Q: What does Boltzmann equation in r2SCAN give for Sr₂GeSe₂S₂ in No. 40?
A: The ratio of coherence conductivity κc to total lattice thermal conductivity κL at 300 K (BTE with the r2SCAN functional) is 14.45 %, the r2SCAN Boltzmann-transport lattice thermal conductivity anisotropy (highest/lowest direction) at 300 K is 1.03, the worst-direction phonon thermal conductivity kph at 300 K (Boltzmann transport, r2SCAN) is 0.90 W m⁻¹ K⁻¹, the average frequency-normalised phonon linewidth at 300 K (Boltzmann transport, r2SCAN) is 2.82 % and the average lattice thermal conductivity at 300 K (r2SCAN) is 0.918 W m⁻¹ K⁻¹.

Task: estimate the r²SCAN result for Ga₃ZnPu₂ in No. 191.
Answer: redness minus yellowness (a* − b*) 2.8

Task: estimate the strained cells' levels (r2SCAN, without spin-orbit coupling) result for RbAgHfTe3 in P21/m.
Answer: deformation potential constant E1 for electrons 1.2 eV

Q: What does r²SCAN give for body-centered cubic V?
A: The r2SCAN electron-phonon resistivity at 300 K in the lowest-resistivity direction, including any SOC correction is 27.69 μΩ cm.

Q: What does r2SCAN+DMFT at 600 K with a fixed double counting, paramagnetic, with an assumed rate for phonons give for Ga₂Co₃Y in No. 191 (remark: with mostly assumed scattering)?
A: The DMFT resistivity at 600 K is 67 μΩ cm.

Task: estimate the GGA-PBEsol result for NbCoSi in Pnma.
Answer: bulk resistivity at room temperature 52.4 μΩ cm

Task: estimate the GGA-PBEsol result for a V₃N₂(011) slab in No. 31.
Answer: surface energy 2.82 J/m²

Task: estimate the HSE06 result for AlAcO₃ in No. 221 (carriers: holes).
Answer: smallest principal hole effective mass (HSE06) 1.45 mₑ, largest eigenvalue of the HSE06 hole effective mass tensor 1.45 mₑ, assured HSE06 hole DOS effective mass 2.41 mₑ, hole Fermi surface complexity factor (HSE06) 2.1, assured HSE06 complexity factor for holes 2.1 and HSE06 minimum direct VB1–VB2 splitting near the VBM 0.00 eV